* Sr2CuRhO5 (Cmc21): r2SCAN shifted to the HSE06 gap refractive index in the long-wavelength limit 2.99, optical dielectric constant 8.91, optical constant n at 589 nm 2.18, optical birefringence (λ → ∞) 0.933, 589 nm birefringence 0.652, absorption threshold for vertical transitions at α = 1 μm⁻¹ 1.46 eV
* LaHgO2Cl (P21/m): r2SCAN shifted to the HSE06 gap refractive index in the long-wavelength limit 2.02, optical dielectric constant 4.08, optical constant n at 589 nm 2.07, optical birefringence (λ → ∞) 0.143, 589 nm birefringence 0.157, constringence 31
* RbNa2Np2O7 (I4/mmm): r2SCAN shifted to the HSE06 gap refractive index in the long-wavelength limit 2.00, optical dielectric constant 3.98, optical constant n at 589 nm 2.06, optical birefringence (λ → ∞) 0.051, 589 nm birefringence 0.086, constringence 18
* NaBaCuO2 (P2/c): r2SCAN shifted to the HSE06 gap refractive index in the long-wavelength limit 1.96, optical dielectric constant 3.83, optical constant n at 589 nm 2.02, optical birefringence (λ → ∞) 0.043, 589 nm birefringence 0.053, constringence 21
* SrCaMnO4 (I4mm): r2SCAN+U shifted to the HSE06 gap refractive index in the long-wavelength limit 2.20, optical dielectric constant 4.86, optical constant n at 589 nm 2.34, optical birefringence (λ → ∞) 0.017, 589 nm birefringence 0.023, absorption threshold for vertical transitions at α = 1 μm⁻¹ 2.67 eV
* CdGa4Sb4Se (R3m): r2SCAN+rVV10 shifted to the HSE06 gap refractive index in the long-wavelength limit 3.49, optical dielectric constant 12.2, optical constant n at 589 nm 4.42, optical birefringence (λ → ∞) 0.082, 589 nm birefringence 0.217, absorption threshold for vertical transitions at α = 1 μm⁻¹ 0.96 eV
* H2SeO4 (P212121): r2SCAN+rVV10 shifted to the HSE06 gap refractive index in the long-wavelength limit 1.68, optical dielectric constant 2.81, optical constant n at 589 nm 1.69, optical birefringence (λ → ∞) 0.059, 589 nm birefringence 0.060, constringence 53
* C16H20FeLiN (P-1): r2SCAN+rVV10 shifted to the HSE06 gap refractive index in the long-wavelength limit 1.74, optical dielectric constant 3.04, optical constant n at 589 nm 1.77, optical birefringence (λ → ∞) 0.099, 589 nm birefringence 0.117, constringence 41
* GaSiSe (R-3m): r2SCAN+rVV10 shifted to the HSE06 gap refractive index in the long-wavelength limit 2.88, optical dielectric constant 8.32, optical constant n at 589 nm 3.16, optical birefringence (λ → ∞) 0.014, 589 nm birefringence 0.064, absorption threshold for vertical transitions at α = 1 μm⁻¹ 1.77 eV
* Er(SeO3)Cl (Pnma): r2SCAN shifted to the HSE06 gap refractive index in the long-wavelength limit 1.79, optical dielectric constant 3.21, optical constant n at 589 nm 1.82, optical birefringence (λ → ∞) 0.093, 589 nm birefringence 0.100, constringence 42
* Tb2ZrS5 (Pnma): r2SCAN shifted to the HSE06 gap refractive index in the long-wavelength limit 2.81, optical dielectric constant 7.90, optical constant n at 589 nm 3.06, optical birefringence (λ → ∞) 0.072, 589 nm birefringence 0.112, absorption threshold for vertical transitions at α = 1 μm⁻¹ 2.49 eV
* Sr3AcRhO6 (R-3c): r2SCAN shifted to the HSE06 gap refractive index in the long-wavelength limit 2.06, optical dielectric constant 4.24, optical constant n at 589 nm 2.11, optical birefringence (λ → ∞) 0.062, 589 nm birefringence 0.067, constringence 27
* vanadium dioxide fluoride (Pnma): r2SCAN+rVV10 shifted to the HSE06 gap refractive index in the long-wavelength limit 2.09, optical dielectric constant 4.37, optical constant n at 589 nm 2.16, optical birefringence (λ → ∞) 0.253, 589 nm birefringence 0.273, constringence 22
* SrFe2OS2 (Pmmn): r2SCAN shifted to the HSE06 gap refractive index in the long-wavelength limit 2.39, optical dielectric constant 5.73, optical constant n at 589 nm 2.72, optical birefringence (λ → ∞) 0.310, 589 nm birefringence 0.669, absorption threshold for vertical transitions at α = 1 μm⁻¹ 2.52 eV
* NpO2I (P21/m): r2SCAN+rVV10 shifted to the HSE06 gap refractive index in the long-wavelength limit 2.57, optical dielectric constant 6.63, optical constant n at 589 nm 3.25, optical birefringence (λ → ∞) 0.335, 589 nm birefringence 1.154, absorption threshold for vertical transitions at α = 1 μm⁻¹ 1.40 eV
* RbLi2AgBr4 (I-42m): r2SCAN+rVV10 shifted to the HSE06 gap refractive index in the long-wavelength limit 1.76, optical dielectric constant 3.09, optical constant n at 589 nm 1.79, optical birefringence (λ → ∞) 0.019, 589 nm birefringence 0.020, constringence 32
* Mg30NiMnO32 (P4/mmm): r2SCAN+U shifted to the HSE06 gap refractive index in the long-wavelength limit 1.70, optical dielectric constant 2.88, optical constant n at 589 nm 1.71, optical birefringence (λ → ∞) 0.001, 589 nm birefringence 0.001, constringence 65
* RbC10 (Im-3): r2SCAN shifted to the HSE06 gap refractive index in the long-wavelength limit 3.69, optical dielectric constant 13.7, optical constant n at 589 nm 3.06, absorption threshold for vertical transitions at α = 1 μm⁻¹ 0.85 eV, calculated absorption onset energy minus bandgap 0.04 eV, absorption threshold for vertical transitions at α = 10 μm⁻¹ 0.88 eV; vs measured: electronic permittivity = 7.1 (low-frequency limit of electronic response from energy loss function, EELS)
* Tl2MgCrF6 (I4/mmm): r2SCAN+U shifted to the HSE06 gap refractive index in the long-wavelength limit 1.75, optical dielectric constant 3.08, optical constant n at 589 nm 1.78, optical birefringence (λ → ∞) 0.019, 589 nm birefringence 0.019, absorption threshold for vertical transitions at α = 1 μm⁻¹ 4.04 eV
* Ba2VBr6 (P21/c): r2SCAN+U+rVV10 shifted to the HSE06 gap refractive index in the long-wavelength limit 1.87, optical dielectric constant 3.50, optical constant n at 589 nm 1.91, optical birefringence (λ → ∞) 0.018, 589 nm birefringence 0.019, constringence 35
* MnCrAsO6 (P42nm): r2SCAN+U shifted to the HSE06 gap refractive index in the long-wavelength limit 2.37, optical dielectric constant 5.63, optical constant n at 589 nm 2.50, optical birefringence (λ → ∞) 0.166, 589 nm birefringence 0.173, absorption threshold for vertical transitions at α = 1 μm⁻¹ 2.96 eV
* HoYGeI2 (P3m1): r2SCAN+rVV10 shifted to the HSE06 gap refractive index in the long-wavelength limit 3.29, optical dielectric constant 10.8, optical constant n at 589 nm 2.75, optical birefringence (λ → ∞) 0.751, 589 nm birefringence 0.579, absorption threshold for vertical transitions at α = 1 μm⁻¹ 0.96 eV
* AuInS2 (Pccm): r2SCAN+rVV10 shifted to the HSE06 gap refractive index in the long-wavelength limit 2.57, optical dielectric constant 6.60, optical constant n at 589 nm 2.76, optical birefringence (λ → ∞) 0.276, 589 nm birefringence 0.310, absorption threshold for vertical transitions at α = 1 μm⁻¹ 2.69 eV
* C16H12Cl4N2 (P21/c): r2SCAN+rVV10 shifted to the HSE06 gap refractive index in the long-wavelength limit 1.93, optical dielectric constant 3.71, optical constant n at 589 nm 2.07, optical birefringence (λ → ∞) 0.417, 589 nm birefringence 0.575, constringence 6.3